Simulation summary

SrAc2S2H4 in I4/mmm by PET-MAD-S 1.6+D3(BJ) (machine-learned potential) (remark: without LO-TO splitting) -> highest optical phonon frequency at Γ 1052 cm-1
AuCu I, Ge incorporated on the Au sublattice (Ge_Au), site fraction 1/16 by BEEF-vdW -> DOS within ~0.4 eV of E_F 0.289 states/eV per atom